Compound  Space group  Case  Functional  Average Cu 2p3/2 core-electron binding energy (CEBE) in the core-hole approach [eV]  Largest Cu 2p3/2 core-level shift between any two sites [eV]
SrCu4As2  R-3m  -  r2SCAN, with a core hole  933.17  0.11
SrCuP (strontium copper phosphide)  P6_3/mmc  element: Cu  r2SCAN, with a core hole  933.56  0.00